Simulation summary

HfMo2WN2 [P4mm]
functional: PET-OMat-S (machine-learned potential)
lowest zone-center optical phonon frequency (negative if imaginary): 103.0 cm^-1

rhombohedral GaBAs2 [R3m]
functional: DFT (PBE)
lowest zone-center optical phonon frequency (negative if imaginary): 84.48 cm^-1

orthorhombic OsMnO4 [Cmmm]
functional: PET-OMat-S (machine-learned potential)
remark: doubtful: it relaxed to a cell whose proportions differ from the given one's by over 8%
lowest zone-center optical phonon frequency (negative if imaginary): 113.7 cm^-1

cubic sodium hexachlorotitanate(IV) [Fm-3m]
functional: DFT (PBE)
lowest zone-center optical phonon frequency (negative if imaginary): -81.84 cm^-1
average ε_∞: 3.510
directionally averaged long-wavelength refractive index: 1.873
optical birefringence (extraordinary minus ordinary): 0.000

trigonal HfSnO2 [P321]
functional: CHGNet 0.3.0 (machine-learned potential)
remark: doubtful: it relaxed to a cell whose proportions differ from the given one's by over 8%
lowest zone-center optical phonon frequency (negative if imaginary): -181.7 cm^-1

zinc-blende CuCl [F-43m], +1.5% biaxial strain in the (110) plane, other dimensions held
functional: DFT (PBE)
lowest zone-center optical phonon frequency (negative if imaginary): 112.5 cm^-1

Na2SiBrI5 [I4mm]
functional: DFT (PBEsol)
lowest zone-center optical phonon frequency (negative if imaginary): -37.03 cm^-1

monoclinic ordered GaAl0.5In0.5S3 [Cm]
functional: SevenNet-l3i5 (machine-learned potential)
lowest zone-center optical phonon frequency (negative if imaginary): 49.25 cm^-1

BaCa2PbO [P4/mmm], +1% biaxial strain in the (100) plane
functional: DFT (PBEsol)
lowest zone-center optical phonon frequency (negative if imaginary): 41.07 cm^-1

orthorhombic ordered Cd0.25Zn0.75O [Amm2]
functional: SevenNet-l3i5+D3(BJ) (machine-learned potential)
lowest zone-center optical phonon frequency (negative if imaginary): 57.23 cm^-1

cubic ordered MgTe0.25Se0.75 [P-43m]
functional: PET-OMAD-S (machine-learned potential)
lowest zone-center optical phonon frequency (negative if imaginary): 55.11 cm^-1

trigonal Cd3SeTe2 [P3m1]
functional: PBE+D3
lowest zone-center optical phonon frequency (negative if imaginary): 24.13 cm^-1

trigonal ordered Ge0.625Si0.375 [P3m1]
functional: Tersoff (force field)
lowest zone-center optical phonon frequency (negative if imaginary): 73.83 cm^-1

orthorhombic TiW [Cmmm], (010) plane strained biaxially by -0.8%
functional: DFT (PBE)
lowest zone-center optical phonon frequency (negative if imaginary): 147.2 cm^-1

HfSSe, nanosheet
functional: PET-OMat-S (machine-learned potential)
lowest zone-center optical phonon frequency (negative if imaginary): 90.53 cm^-1

antifluorite dilithium telluride, +0.75% uniaxial strain parallel to [001]
functional: DFT (PBE)
lowest zone-center optical phonon frequency (negative if imaginary): 244.7 cm^-1

cubic Laves phase LuAl2 [Fd-3m]
functional: DFT (PBEsol)
lowest zone-center optical phonon frequency (negative if imaginary): 110.3 cm^-1

wurtzite tin monocarbide [P6_3mc], under biaxial strain of +1.5% in the (0001) plane, other dimensions fixed
functional: DFT (PBE)
lowest zone-center optical phonon frequency (negative if imaginary): 98.61 cm^-1

tetragonal YAlN2 [I4_1/amd]
functional: DFT (PBE)
lowest zone-center optical phonon frequency (negative if imaginary): -294.9 cm^-1

monoclinic scandium orthotantalate [P2_1]
functional: DFT (PBEsol)
lowest zone-center optical phonon frequency (negative if imaginary): 122.4 cm^-1

tetragonal ordered InP0.5As0.5 [P-4m2], strained +6.75% in shear between [001] and [100]
functional: DFT (PBEsol)
lowest zone-center optical phonon frequency (negative if imaginary): 55.07 cm^-1

AlB2-type VB2 [P6/mmm]
functional: DFT-LDA
lowest zone-center optical phonon frequency (negative if imaginary): 488.3 cm^-1

trigonal PbTa4C4Sn [P3m1]
functional: MACE-MPA-0 (machine-learned potential)
lowest zone-center optical phonon frequency (negative if imaginary): 25.16 cm^-1

orthorhombic titanium orthosilicate [C222_1]
functional: rigid-ion Morse (force field)
lowest zone-center optical phonon frequency (negative if imaginary): 19.14 cm^-1